First-principles data

When cubic In₈BiAs₇ (indium bismuth arsenide) (F4̄3m) is calculated with r²SCAN, the G is 26 GPa and the Young's modulus is 68 GPa.
We ran r2SCAN+rVV10 on the (010) surface of orthorhombic SnClF (tin(II) chloride fluoride) (Pnma) and found that its surface energy per unit area is 0.26 J/m².
When the (112̄0) surface of hexagonal SrSn₃O₄ (strontium tin oxide) (P6̄2c) is calculated with r²SCAN, the surface energy per unit area is 0.47 J/m².
When the (101) surface of tetragonal ordered AgIn₀.₅Ga₀.₅Se₂ (I4̄) is calculated with r2SCAN+rVV10, the surface energy per unit area is 0.47 J/m².
When monoclinic intermetallic Tb₂IrZn (P2₁/m) is calculated with r²SCAN, the ρ_ph(300 K) along the most conductive axis is 34.85 uOhm cm.
We ran r²SCAN on cubic Ti₇WN₈ (titanium tungsten nitride) (Fm3̄m) and found that its total magnetic moment per atom is 0.00 μB/atom.
When orthorhombic La₃B₂N₄ (Immm) is calculated with r2SCAN+rVV10, the calculated electronic band gap is 0.00 eV.
When orthorhombic barium indate is calculated with r2SCAN+rVV10, the volumetric mass density is 6.40 g/cm³, the ΔE vs. competing phases is 10 meV atom⁻¹ and the cohesion energy is 5.04 eV atom⁻¹.
When rhombohedral SrGa₂As₂O₇ (R32) is calculated with HSE06, the high-frequency dielectric constant ε_∞ is 2.94, the lowest zone-center optical phonon frequency is 48 cm^-1 and the maximum zone-center phonon frequency with LO-TO splitting is 987 cm^-1.
We ran r²SCAN on triclinic Sr₄Al₂O₆(O₂) (P1) and found that its total magnetic moment per atom is 0.00 μB/atom.
We ran r2SCAN+rVV10 on the (301) surface of CaGeN2 (I-42d) (remark: may be polar) and found that its surface energy per unit area is 1.86 J/m².
We ran r²SCAN on inverse spinel magnesium indium sulfide (Imma) and found that its electronic dielectric permittivity ε_el (r2SCAN meta-GGA) is 6.18.
We ran r2SCAN+U on cubic Ba₂NiTeO₆ (Fm3̄m) and found that its G is 77 GPa and its Young's modulus is 195 GPa.
We ran Boltzmann transport at a constant relaxation time (r2SCAN's bands fitted to HSE06's, with spin-orbit coupling) on tetragonal Cu₂MgSnTe₄ (copper magnesium tin telluride) (I4̄2m) (temperature: 300, bands: hse06, doping: 19) and found that its p-type Seebeck coefficient S (10¹⁹ cm⁻³, 300 K, CRTA) is 258 uV/K, its hole inertial (conductivity) effective mass at 300 K for p = 10¹⁹ cm⁻³ is 0.48 m0, its p-type complexity factor N_v*K* at 300 K and p = 10¹⁹ cm⁻³ is 1.8, its power factor S²σ at optimal hole doping at 300 K for a relaxation time of 10 fs is 5.4 μW/(cm K²), its p-type PF_max (best axis, 300 K, τ = 10 fs) is 5.7 μW/(cm K²) and its peak σS² along the most favourable axis relative to σS² along the least favourable axis at equal p-type doping (300 K) is 1.1.
We ran r²SCAN on tetragonal Ti₅Te₄ (titanium telluride) (I4/m) (spin-paired calculation) and found that its bulk modulus B_0 is 70 GPa.
When monoclinic HfS₃ (hafnium trisulfide) (P2₁/m) is calculated with Boltzmann equation in r2SCAN+D4, the off-diagonal share of the lattice thermal conductivity at 300 K from r2SCAN Boltzmann transport is 0.73 %, the mean κ_lat at T = 300 K obtained by solving the phonon Boltzmann equation with r2SCAN force constants is 12.52 W/mK, the average frequency-normalised phonon broadening at 300 K from r2SCAN including dispersion interactions is 1.3 %, the minimum over directions of the lattice thermal conductivity κ_l at 300 K from r2SCAN Boltzmann transport is 1.32 W/mK and the κ_L,max/κ_L,min (r2SCAN+vdW, 300 K) is 19.0.
We ran r²SCAN on chalcopyrite magnesium germanium phosphide and found that its lattice thermal conductivity κ_a at 300 K from r2SCAN BTE calculations is 22.61 W/mK, its lattice thermal conductivity along the b axis at 300 K (BTE, r2SCAN) is 22.61 W/mK, its lattice contribution to the c-axis thermal conductivity at 300 K from Boltzmann transport theory at the r2SCAN level is 25.86 W/mK, its thermal-conductivity-weighted median phonon mean free path at 300 K from r2SCAN BTE calculations is 195.3 nm, its average lattice thermal conductivity κ_L at 300 K without isotope scattering (Boltzmann transport equation, r2SCAN) is 25.03 W/mK and its relative weight of four-phonon processes in the scattering of heat-conducting phonons at 300 K (r2SCAN Boltzmann transport) is 6.3 %.
We ran HSE06, on the structure from r2SCAN, of the electrons alone, at long wavelengths on orthorhombic Li₃SbS₄ (lithium thioantimonate) (Pmn2₁) and found that its birefringence at the HSE06 level is 0.037 and its refractive index from the HSE06 hybrid functional is 1.999.
We ran HSE06 on SrCu2O2 (I41/amd) (temperature: 300) and found that its κ_L along c at 300 K (HSE06, phonon BTE) is 2.44 W/mK.
We ran Ziman's formula (on r2SCAN's electron-phonon coupling, with PBEsol's spin-orbit correction) on tetragonal Th₂Ge (thorium germanide) (I4/mcm) and found that its d ln ρ_e-ph/dT at T = 300 K (r2SCAN, SOC-corrected where applicable) is 0.345 % per K.
We ran r2SCAN+U on Cu2NiSiO5 (C2/c) and found that its calculated electronic band gap is 0.00 eV.
We ran r²SCAN on FeCoSi (Pnma) and found that its mean interband contribution to Im ε between 800 and 2500 nm is 26.0, its average 700–1350 nm optical absorption per particle volume for a small spherical nanoparticle in water is 6.3 μm² per μm³ and its average 400–700 nm optical absorption per particle volume for a small spherical nanoparticle in water is 16.2 μm² per μm³.
We ran r²SCAN on Li2Ga7 (Cm) and found that its E_f is -0.23 eV atom⁻¹.
We ran HSE06 on stannite Cu2HgGeS4 (I-42m) and found that its E_f is -0.41 eV atom⁻¹.
We ran r²SCAN on YTaB4 (Pbam) (no spin) and found that its volumetric mass density is 7.92 g/cm³, its cohesion energy is 6.83 eV atom⁻¹ and its electronic DOS g(E_F) is 0.132 per eV per atom.
We ran r2SCAN+rVV10 on tetragonal Li₂Sr₂Nb₃O₁₀ (lithium strontium niobium oxide) (I4/mmm) and found that its G is 80 GPa and its Young's modulus is 198 GPa.
We ran r²SCAN on trigonal Ag₃O (silver oxide) (P3̄1m) and found that its E_f is -0.12 eV atom⁻¹.
When orthorhombic KGe₃As₃ (Pnma) is calculated with r2SCAN+rVV10, the bulk modulus B_0 is 21 GPa.
When MnMo2S4 (C2/m) is calculated with r²SCAN, the TD-DFT optical penetration depth δ_p at λ = 30.4 nm is 24.4 nm, the TD-DFT optical penetration depth δ_p at λ = 58.4 nm is 8.7 nm, the TDDFT reflectance at 30.4 nm is 0.26 % and the TDDFT reflectance at 58.4 nm is 28.0 %.
When LaNi5In (P63/mmc) is calculated with r²SCAN, the G is 49 GPa and the Young's modulus is 131 GPa.
When tetragonal intermetallic TaNi₃Pt₄ (I4/mmm) is calculated with r²SCAN, the calculated electronic band gap is 0.00 eV.
When hexagonal intermetallic Sc₃Zr₂In₃ (P6₃/mcm) is calculated with r²SCAN, the bulk modulus B_0 is 79 GPa.